Calculated properties

According to r2SCAN, an O atom (bonded to 3 In; to 4 In without the defect; 2.45 Å from the defect) at an O vacancy holding one H (charge -1; as H on metal; the missing O was bonded to 3 In and 1 Zn; nearest metals In at 2.1 Å, Zn at 2.3 Å, In at 2.5 Å, In at 2.8 Å and Ga at 3.0 Å) in amorphous InGaZnO4 (remark: not checked against measurements; a learned potential made the glass; it may ionize in a larger cell; metals trap two of the electrons, and in HSE06 such forms are almost never as stable as charge +1; includes a lasting rearrangement of the glass; without the cell's charged background, about 0.2 eV higher per unit of positive charge; with the core hole its sign may differ) has an O 1s binding energy shift without final-state effects, relative to the O average in the defect-free film of -0.34 eV and a ΔE<sub>B</sub>(O 1s, initial state) with respect to the same site in the defect-free cell of -0.62 eV.